When LaPd7 (#225) is calculated with PBEsol, the DOS within ~0.4 eV of EF is 1.077 states/eV per atom.
When a neutral vacancy on the Y sublattice in YSc3Ni4 (#166) (supercell of 32 atoms) is calculated with HISS, the DOS within ~0.4 eV of EF is 0.492 states/eV per atom.
When an Ir atom occupying a Co lattice site (site 2 of 8) in Co4Pd3 (#156) (Ir doping level: 12.5%) is calculated with AM05, the DOS within ~0.4 eV of EF is 1.183 states/eV per atom, the spin polarisation in the vicinity of the Fermi level is -55.37 %, the total spin moment per cell is 15.37 Bohr magnetons and the maximum local spin moment is 1.974 Bohr magnetons.
When a neutral vacancy on the Ti sublattice in TiAu2Sn (#123) (supercell of 32 atoms) is calculated with r2SCAN, the DOS within ~0.4 eV of EF is 0.639 states/eV per atom.
When Sc substituting for Y (next to 2 B and 4 Se) in Y5BSe4 (I4/m) (1 in 15) is calculated with HSE12s, the DOS within ~0.4 eV of EF is 0.289 states/eV per atom.
We ran HISS on a neutral Al vacancy in Pt3AgCu2Al2 (Pmmm) (32-atom cell) and found that its DOS within ~0.4 eV of EF is 0.198 states/eV per atom.
When a Cl atom occupying a B lattice site in YB (#166) (1/14 substitution) is calculated with PBEsol (remark: doubtful: this method may have relaxed the cell to another structure than the given one), the DOS within ~0.4 eV of EF is 0.650 states/eV per atom.
We ran r2SCAN on a Ga atom occupying an Al lattice site (site 3 of 3) in La2CoAl8 (#65) (1/24 substitution) and found that its DOS within ~0.4 eV of EF is 0.330 states/eV per atom.
We ran r2SCAN+SOC on Zn substituting for In in Ti2MnIn (P4/mmm) (1 in 8) and found that its DOS within ~0.4 eV of EF is 0.512 states/eV per atom.
When UBi2 (P4/nmm) is calculated with LDA (remark: not the ground state), the DOS within ~0.4 eV of EF is 2.432 states/eV per atom, the spin polarisation in the vicinity of the Fermi level is 77.72 % and the maximum local spin moment is 1.849 Bohr magnetons. When UBi2 (P4/nmm) is measured, the ordered moment is 2.1 μB (for U, 80 K).
When a neutral vacancy on the Sr sublattice in Sr2Pt4Ga3Bi (#21) (supercell of 30 atoms) is calculated with r2SCAN+SOC, the DOS within ~0.4 eV of EF is 0.435 states/eV per atom.
We ran r2SCAN on a C atom occupying a N lattice site in Sc2AlN (#194) (C doping level: 25%) and found that its DOS within ~0.4 eV of EF is 0.495 states/eV per atom.
We ran optB88-vdW on K3ZrTa2O9 (#164) and found that its DOS within ~0.4 eV of EF is 0.407 states/eV per atom.
We ran r2SCAN+rVV10 on Co2BiO6 (#162) and found that its DOS within ~0.4 eV of EF is 0.504 states/eV per atom, its spin polarisation in the vicinity of the Fermi level is -56.01 % and its maximum local spin moment is 0.401 Bohr magnetons.
We ran PBEsol on Co4V2SiGe3 (#38) (remark: doubtful) and found that its DOS within ~0.4 eV of EF is 0.955 states/eV per atom and its spin polarisation in the vicinity of the Fermi level is 0.51 %.
We ran HSE06 on a Sr atom occupying a La lattice site (10-fold site) in La3Ir2 (#148) (Sr doping level: 11.1%) and found that its DOS within ~0.4 eV of EF is 0.526 states/eV per atom.